Computed values

crystal & space group & system & method & remark & isotropic hyperfine coupling constant a_iso for ¹¹⁵In [MHz] & b(¹¹⁵In) (A∥ = a + 2b) [MHz] \\
\hline
bixbyite In2O3 & Ia-3 & Co on In's site, charge +1, spin 1/2, on the In site with 6 O at a mean 2.18 Å, about S6 symmetry, nucleus: In with 6 O at 2.17 to 2.21 Å, 5.07 Å from the atom with the most spin, mean of 6 alike & HSE06 & the isotropic part lacks core polarization & 2.48 & 0.14 \\
InGaZnO4 & P2/m & Zn_Ga–Zn_Ga pair, Ga and Zn ordered in rows, charge +1, spin 3/2, about Cs symmetry, nucleus: In with 6 O at 2.16 to 2.23 Å, 3.14 Å from the atom with the most spin & HSE06 & the isotropic part lacks core polarization & -11.4 & -0.18 \\
cubic InP & F-43m & P_i, charge +2, spin 1/2, about C3v symmetry, nucleus: In with 4 P at 2.54 to 2.63 Å, 3.42 Å from the atom with the most spin, mean of 3 alike & PBEsol on HSE06 geometries & this charge is never the stable one; the isotropic part lacks core polarization & 117 & 7.35 \\